V₅MnRu₆ (Cmmm, orthorhombic) by r2SCAN meta-GGA => magnetic moment at the Mn site 3.74 μ_B
La2Pu2O7 (Fd-3m) by r²SCAN+U => magnetic moment at the Pu site 3.57 μ_B
Eu₂NiH₆ (I4/mmm, tetragonal) by r2SCAN meta-GGA => magnetic moment at the Eu site 6.50 μ_B, magnetic moment at the Ni site 0.15 μ_B
EuMgPb (Pnma, orthorhombic) by r2SCAN meta-GGA => magnetic moment at the Eu site 6.92 μ_B, magnetic moment at the Pb site -0.06 μ_B
VCoIrAl (F4̄3m, cubic) by r2SCAN meta-GGA => magnetic moment at the V site 0.49 μ_B, magnetic moment at the Co site 1.59 μ_B, magnetic moment at the Ir site 0.06 μ_B, magnetic moment at the Al site -0.03 μ_B
Rb₂UI₄F₂ (C2/m, monoclinic) by r²SCAN+U => magnetic moment at the U site 1.57 μ_B, magnetic moment at the F site -0.04 μ_B
BaPuBr₄ (C2/c, monoclinic) by r²SCAN+rVV10 => magnetic moment at the Pu site 5.47 μ_B
LiSc₃Pa₃S₈ (R3̄m, rhombohedral) by r2SCAN meta-GGA => magnetic moment at the Sc site -0.08 μ_B, magnetic moment at the Pa site 0.94 μ_B
HgTi2I6 (C2/m) by r²SCAN+U+rVV10 => magnetic moment at the Ti site 0.97 μ_B
AgCuF₆ (P312, trigonal) by r2SCAN meta-GGA => magnetic moment at the Ag site 0.83 μ_B, magnetic moment at the Cu site -1.05 μ_B, magnetic moment at the F site 0.03 μ_B
TiNbMn₂ (P4/mmm, tetragonal) by r2SCAN meta-GGA => magnetic moment at the Ti site -0.42 μ_B, magnetic moment at the Nb site -0.35 μ_B, magnetic moment at the Mn site 0.84 μ_B
K₂PuSbTe₄ (P2/m, monoclinic) by r²SCAN+rVV10 => magnetic moment at the Pu site 4.97 μ_B
Bi2AuPuO8 (P-1) by r2SCAN meta-GGA => magnetic moment at the Pu site 0.98 μ_B
VCrCo2 (P4/mmm) by r2SCAN meta-GGA => magnetic moment at the V site -0.13 μ_B, magnetic moment at the Cr site 2.27 μ_B, magnetic moment at the Co site 1.43 μ_B
Ni2PtIn (I-4m2) by r2SCAN meta-GGA => magnetic moment at the Pt site 0.10 μ_B
CdScPuO6 (P-31c) by r2SCAN meta-GGA => magnetic moment at the Pu site 1.16 μ_B, magnetic moment at the O site -0.06 μ_B
RuPt₈ (I4/mmm, tetragonal) by r2SCAN meta-GGA => magnetic moment at the Ru site 2.15 μ_B
Rb₂NaZnBi₂ (Ibam, orthorhombic) by r²SCAN+rVV10 => magnetic moment at the Bi site 0.12 μ_B
usovite-type Ba₂CaCuCr₂F₁₄ by r²SCAN+U => magnetic moment at the Cu site -0.80 μ_B, magnetic moment at the Cr site 2.38 μ_B
VF4 (Pbam) by r²SCAN+U+rVV10 => magnetic moment at the V site 0.77 μ_B
CrMnNi₆ (P4/mmm, tetragonal) by r2SCAN meta-GGA => magnetic moment at the Cr site 2.30 μ_B, magnetic moment at the Mn site 3.57 μ_B
CuRuF₅ (Imm2, orthorhombic) by r2SCAN meta-GGA => magnetic moment at the Cu site 0.44 μ_B, magnetic moment at the Ru site 0.90 μ_B
La₆ReO₁₂ (R3̄, rhombohedral) by r2SCAN meta-GGA => magnetic moment at the Re site 0.45 μ_B
Ag₂RhF₆ (P4₂/mnm, tetragonal) by r2SCAN meta-GGA => magnetic moment at the Ag site 0.14 μ_B, magnetic moment at the Rh site 0.37 μ_B
SrMnIn₄ (Cmcm, orthorhombic) by r2SCAN meta-GGA => magnetic moment at the Mn site 3.94 μ_B
K2BaOsO4 (I-4m2) by r2SCAN meta-GGA => magnetic moment at the Os site 0.80 μ_B, magnetic moment at the O site 0.14 μ_B
chromium thiochloride (R3m, rhombohedral) by r²SCAN+rVV10 => magnetic moment at the Cr site 2.78 μ_B, magnetic moment at the S site -0.13 μ_B
KCuScF₆ (C2, monoclinic) by r2SCAN meta-GGA => magnetic moment at the Cu site 0.78 μ_B
Np(SeO3)2 (P21/c) by r²SCAN+U => magnetic moment at the Np site 2.63 μ_B
LaYGe₂ (Amm2, orthorhombic) by r2SCAN meta-GGA => magnetic moment at the La site 0.03 μ_B, magnetic moment at the Y site 0.05 μ_B
Ag2PbIrCl8 (P2/m) by r²SCAN+rVV10 => magnetic moment at the Ag site 0.10 μ_B, magnetic moment at the Ir site 0.22 μ_B
Rb₃CeBi₂Se₆ (C2/m, monoclinic) by r²SCAN+rVV10 => magnetic moment at the Ce site 1.02 μ_B